Simulation summary

According to HSE06, an O vacancy with added H near the interface of amorphous Al2O3 on amorphous InGaZn4O7 (1.0 Å into the amorphous InGaZn4O7 from interface 1) (remark: one site in one model; the passivant doesn't stay bonded at the defect; its depth differs with its charge) has a net spin moment (charge state +3) of 0.00 μB, a length of the H atom's shortest bond, to O (charge state +3) of 1.021 Å and an intrinsic atomic orbital (IAO) charge of the H atom (charge state +3) of 0.36 e.
According to r²SCAN with semicore states, an O atom (bonded to 1 In, 1 Ga and 2 Zn at 1.96 to 2.23 Å) in amorphous In-Ga-Zn oxide (In:Ga:Zn = 4:1:1) (defect-free, quenched sample 3) (remark: such values missed their lab check; a learned potential made the glass; the sign means little, as η is near 1) has a quadrupole coupling C_Q of ¹⁷O of -1.98 MHz.
According to rev-vdW-DF2//r²SCAN+rVV10, (2,4-dimethylpentadienyl)(ethylcyclopentadienyl)ruthenium adsorbed on Si(100)-(2×1), with one H on each dimer atom (coverage 0.85 per nm², intact) (remark: not checked against measurements) has an adsorption energy (negative if bound) of -0.64 eV.
At the r²SCAN level, As on the In site in ZnInGaO4 (R3m) (ordered model, neutral) shows a distance from As to O (the 3 nearest O) of 1.96 Å, a stretching force constant between As and O (the 3 nearest O) of 3.4 eV/Å², a distance from As to O (the 4th to 5th nearest O) of 2.43 Å, a stretching force constant between As and O (the 4th to 5th nearest O) of -1.0 eV/Å², a distance from As to O (the 6th nearest O) of 2.46 Å and a stretching force constant between As and O (the 6th nearest O) of -1.0 eV/Å².
At the DLPNO-CCSD(T)/CBS//B3LYP-D4 plus ωB97M-V/SMD solvation level, Si-O bond breaking by HCl(aq) in SiO2 modeled as a SiF3-OSiH3 cluster (3 further explicit waters, etchant at 1 mol/L, its parts already together, associative path) (remark: this method missed its lab check; the change with temperature is unreliable) shows a log10 of the Eyring rate per bond in s⁻¹ (80 °C, 1 mol/L of preassociated etchant) of -1.1.
According to r²SCAN with HSE06 band edges, Ag on the Al site in InAl7N8 (Cm) (an ordered alloy, on the 2a site with 4 N neighbours at a mean 1.91 Å, with chemical potentials relative to the elements of -0.19 eV for Ag and -3.06 eV for Al) (remark: not converged with the cell's size; not checked against measurements) has a formation energy with Fermi level at valence band top (charge -2) of 9.08 eV.
According to LAK on r²SCAN geometries, an O atom (bonded to 4 In at 2.14 to 2.42 Å) in amorphous In-Ga-Zn oxide (In:Ga:Zn = 2:1:1) (defect-free, quenched sample 6) (remark: such values missed their lab check; a learned potential made the glass) has a quadrupole coupling C_Q of ¹⁷O of -2.89 MHz.
At the r²SCAN+rVV10 level, a Cl atom (in Cl2Si; bonded to Si, and to Ru of the surface) of reacted SiH2Cl2 (split into Cl2Si (on Ru) and 2 × H (on Ru)) on Ru(0001) (clean surface) (coverage 0.99 per nm²) (remark: other products may be lower) shows a bond length Cl-Si of 2.20 Å, a bond length Cl-Ru (to the surface) of 2.52 Å and a height above the adsorbate-free surface's top heavy atom of 2.6 Å.
According to LAK on r²SCAN geometries, an O atom (neighbours Ga at 1.81 Å (which has 4 O), Zn at 1.94 Å (4 O), In at 2.27 Å (5 O); 2.98 Å from the defect) at an O vacancy (charge +1; the missing O was bonded to 4 In; nearest metals In at 2.0 Å, In at 2.0 Å, In at 2.3 Å, In at 3.6 Å and In at 3.7 Å) in amorphous In-Ga-Zn-O (In:Ga:Zn = 5:1:3) (remark: a learned potential made the glass; it may ionize in a larger cell; this form is never the stable one in HSE06) has a net s spin on the atom (in its PAW sphere) of 0.006 electrons and a net p spin on the atom (in its PAW sphere) of 0.045 electrons.
At the ωB97M(2)//PBE0-D3(BJ) level, the gas-phase reaction W(O)HBr3 → WOBr2 + HBr (remark: not checked against measurements; a ground state's spin is unsure) shows a reaction enthalpy at 298 K of 165.2 kJ/mol.
According to rev-vdW-DF2//r²SCAN+rVV10, 4H-SiC(0001), with one H on each top Si atom, after adsorbing 6.1 HF per nm² (0.98 nm² cell) (remark: a rebuilt layer, which a real surface needn't reach; on the hexagonally stacked one of this polytype's two terraces; r2SCAN+rVV10 missed its lab check on level shifts) has a shift of the vacuum level from the unmodified surface (against the potential deep in the slab) of 0.69 eV.
At the ωB97X-D3(BJ) level, the gas-phase reaction Hf(CH3)2Cp2 + Si(OH)(CH3)(OSiH3)2 → Hf(OSi(CH3)(OSiH3)2)(CH3)2Cp + CpH (second reactant: a molecular model of a silanol beside a methyl; surface modeled: a low-k organosilicate) shows a Hf-O distance (new bond in the first product) of 1.96 Å, a Hf-O Mayer bond order (new bond in the first product) of 0.93, a Hirshfeld charge on the Hf in the first product of 0.69 e, a H-C distance (new bond in the second product) of 1.11 Å and a H-C Mayer bond order (new bond in the second product) of 0.92.
At the rev-vdW-DF2 level, the reaction Ni(CH2CHCH2)(Cp)* → Ni(CH2CHCH2)* + (Cp)* on Ni-terminated δ-Ni2Si(100) (axes b < a < c) (remark: this method puts whole depositions too far uphill) shows a reaction energy (each species adsorbed separately) of -0.08 eV.
According to unimolecular rate theory on CCSD(T)//PBE0-D3(BJ), gaseous CH3CH(CH3)NC(CH3)NC(CH3)CH3 (10 Pa in 100 Pa of N2) (remark: the same calculation in ωB97M-V missed its lab check on main-group rates; faster routes may be missing) has a log10 of an upper bound on the total one-step unimolecular decomposition rate in s⁻¹ (100 °C) of -24.4, a log10 of an upper bound on the total one-step unimolecular decomposition rate in s⁻¹ (200 °C) of -14.9, a log10 of an upper bound on the total one-step unimolecular decomposition rate in s⁻¹ (300 °C) of -8.6, a log10 of an upper bound on the total one-step unimolecular decomposition rate in s⁻¹ (400 °C) of -4.3 and a temperature at which an upper bound on the total one-step unimolecular decomposition rate reaches 0.01 s⁻¹ of 465 °C.
At the r²SCAN+rVV10 level, a 5-atom ruthenium nucleus on clean θ-TaN(0001) (Ta-terminated) (unreacted with the surface) (remark: this method missed its lab check; a larger cell may hold a lower, longer shape; the slab's magnetism may be an artefact) shows an energy of the heaped or upright form less the flat-lying form of 3.21 eV.
At the transition-state theory on rev-vdW-DF2//r²SCAN+rVV10 level, the reaction Mo(NMe2)4 → Mo(NMe2)3* + NMe2* (with one of the surface's OH2 pulled off it and onto the Mo in the product's settled form; Mo(NMe2)4 = tetrakis(dimethylamido)molybdenum) on amorphous Ta2O5 with 4.7 OH per 100 Å² of surface (1.27 nm² cell, gas at 10 Pa) (remark: this method missed its lab check on sticking probabilities; an upper limit; crowded by its periodic images; from a constrained structure, not a true saddle; one patch of a glass that a learned potential made; the product can fall back, so it assumes a further step that takes 1 s; the slab has a lower form; with estimated vibrations) shows a log10 of the net rate per site in s⁻¹, ignoring competing reactions (150 °C) of -1.3, a log10 of the net rate per site in s⁻¹, ignoring competing reactions (250 °C) of -3.9, a log10 of the net rate per site in s⁻¹, ignoring competing reactions (350 °C) of -5.7 and a log10 of the net rate per site in s⁻¹, ignoring competing reactions (450 °C) of -7.0.
At the r²SCAN+rVV10 level, CH3 on an otherwise clean Cu(111) surface (coverage 1.14 per nm², intact) (remark: this method missed its lab check) shows an adsorption energy (negative if bound) of -1.68 eV.
At the HSE06 level, interstitial H in amorphous In-Ga oxide (In:Ga = 2:1) (180-atom sample no. 2) (remark: a learned potential made the glass; not checked against measurements; the RPA puts such levels lower in energy) shows a transition level below conduction band (+1/-1, between each charge's most stable site, counting only the hydride at -1) of -1.11 eV and a transition level below conduction band (+1/-1, between each charge's most stable site) of -0.87 eV.
According to HSE06 (partly with r²SCAN force constants) + T-matrix and Boltzmann transport, H on the As site in GaAs (charge -2, H relaxed off the site, like an interstitial beside a vacancy, no free-carrier scattering, 1e20 defects/cm³) (remark: the same calculation in r2SCAN missed its lab check on dopants that give free carriers; the defect's scattering is probably a little low; from a small supercell, whose images affect the defect strongly; rough, as an atom is too loosely held to be harmonic) has a mean phonon-defect scattering rate (0.5 THz) of 69 ns⁻¹, a mean phonon-defect scattering rate (1 THz) of 29 ns⁻¹, a mean phonon-defect scattering rate (1.5 THz) of 76 ns⁻¹, a mean phonon-defect scattering rate (2 THz) of 100 ns⁻¹, a mean phonon-defect scattering rate (3 THz) of 110 ns⁻¹ and a mean phonon-defect scattering rate (4 THz) of 130 ns⁻¹.
At the r²SCAN-D4//ωB97X-D3(BJ) level, the gas-phase dissociative electron attachment e⁻ + SiMe2(SH) → SiMe2⁻ + SH (remark: not checked against measurements) shows a thermochemical threshold energy at 0 K of 2.48 eV.
According to rev-vdW-DF2, the band of the O-H stretch of OH bonded to three Al (7 modes per cell) on chlorinated α-Al2O3(0001), with 5.1 terminal Cl and 5.1 bridging OH per nm² (1.4 nm² cell) (remark: such values missed their lab check in r2SCAN+rVV10) has a harmonic wavenumber (intensity-weighted mean) of 3471 cm-1.
According to harmonic transition-state theory on r²SCAN+rVV10//rev-vdW-DF2, Rh(CH3C(O)CHC(CH2)O)(CO)2* → Rh(CO)2* + CH3C(O)CHC(CH2)O* on Rh(211) (remark: the same calculation in rev-vdW-DF2 missed its lab check on barriers; an earlier saddle may be higher; the slab's lower magnetic state isn't used) has a log10 of the forward rate constant in s⁻¹ (200 °C) of 5.0, a log10 of the forward rate constant in s⁻¹ (300 °C) of 6.2, a log10 of the forward rate constant in s⁻¹ (400 °C) of 7.1 and a log10 of the backward rate constant in s⁻¹ (300 °C, per site at unit coverages) of 4.5.
At the r²SCAN+rVV10 level, atomic H adsorbed on a free monolayer of MoS2, with one top S in 16 missing (coverage 0.72 per nm²) (remark: not checked against measurements) shows an adsorption energy (negative if bound) of -2.70 eV and an adsorption energy (against half a free H2 molecule) of -0.36 eV.
According to LDA, gallium-doped TiO2 anatase (2 Ga in place of titanium and 1 vacant oxygen site in 16 formula units) (lowest arrangement found, stress-free, space group P2/m, the ideal anatase cell's axes a ≤ b) (remark: the same calculation in r2SCAN+rVV10 missed its lab check; its symmetry isn't settled) has a soft-mode frequency along a of 266 cm-1, a soft-mode frequency along b of 241 cm-1, a soft-mode frequency along c of 340 cm-1, a soft-mode share of the ionic permittivity along a of 0.41, a soft-mode share of the ionic permittivity along b of 0.27 and a soft-mode share of the ionic permittivity along c of 0.44.
According to PBEsol, polar orthorhombic (Pca21) ZrO2 with Y on 6.25% of the cation sites and Nb on 6.25% of the cation sites ((001) film at -2% biaxial strain, one quasi-random Zr28Y2Nb2O64 cell, single domain, axis 1 the long one and 3 along the polarization as counted from fluorite) (remark: not checked against measurements) has a piezoelectric constant d33,f of a clamped film (along its normal) of -2.43 pm/V.
At the LAK on r²SCAN geometries level, a Ga atom (bonded to 4 O; 3.81 Å from the defect) at an O vacancy holding one H (charge +1; as H on metal; the missing O was bonded to 3 Ga; nearest metals Ga at 1.7 Å, Ga at 1.8 Å, Ga at 2.4 Å, Ga at 3.0 Å and Ga at 3.1 Å) in Ga2O3 in the amorphous phase (remark: such values missed their lab check; a learned potential made the glass; includes a lasting rearrangement of the glass) shows a quadrupole coupling C_Q of ⁷¹Ga of -12.0 MHz.
According to rev-vdW-DF2, the band of the rock of CH3 bonded to O (4 modes per cell) at the reacting site after the step O-H* + SiPh(OMe)3 → O-SiPh(OMe)2* + MeOH on hydroxylated (101) face of α-cristobalite SiO2 with 4.9 OH nm⁻² present as single silanols (1.6 nm² cell) (remark: such values missed their lab check in r2SCAN+rVV10; the product may have lower forms) has a harmonic wavenumber (intensity-weighted mean) of 1156 cm-1.
According to RPBE//rev-vdW-DF2, the reaction H2* → 2 H* on Ir(111) precovered with 3.1 acac per nm² (1.61 nm² cell, acac: acetylacetonate) (remark: the layer has a lower arrangement that the search missed; the search may have missed a lower arrangement of the layer; no saddle, as the path falls straight to the products) has an energy of the proposed path's top relative to the gas-phase reactant of 0.25 eV.
At the PBE0-D3(BJ)//ωB97X-D3(BJ) level, the gas-phase dissociative ionization e⁻ + Ir(EtCp)(CO)2 → Ir(EtCp)(CO)⁺ + CO + 2 e⁻ (remark: not checked against measurements) shows a thermochemical threshold energy at 0 K of 9.78 eV.
At the r²SCAN with HSE06 band edges level, Zn on Ta's site in ferroelectric LiTaO3 (R3c) (with the pure elements as reservoirs) (remark: not checked against measurements) shows a formation energy with Fermi level in mid gap of 8.01 eV and a most stable charge with Fermi level in mid gap of -3 e.
At the r²SCAN ΔSCF on HSE06 geometries level, an O atom (bonded to 3 Si at 1.76 to 1.84 Å; 2.8 Å from the defect's centre; 2.9 Å into the amorphous SiO2 from the interface at the Ga face (0001) of GaN) at an O vacancy (charge +2; 4.4 Å into the amorphous SiO2 from the interface at the Ga face (0001) of GaN) in a stack of SiO2/GaN stack with interfaces on the polar GaN faces (remark: atoms' shifts narrowly missed their lab check; one small model of the interface; includes a wider rearrangement of the stack; atoms move off their sites; the defect has rebonded away from its first site) shows a core-level O 1s binding-energy shift (relative to the same atom without the defect) of 2.29 eV.
According to HSE06, lithium- and silicon-codoped wurtzite GaN, with 2.08% and 4.17% of cation sites occupied, respectively (stress-free, one quasi-random Ga45Si2LiN48 cell, single domain) (remark: the same calculation in r2SCAN+rVV10 missed its lab check) has a piezoelectric constant d33 of 2.6 pm/V, a piezoelectric constant d31 of -1.4 pm/V, a piezoelectric constant d15 of -3.0 pm/V and a piezoelectric constant d33,f of a clamped film (along c) of 1.98 pm/V.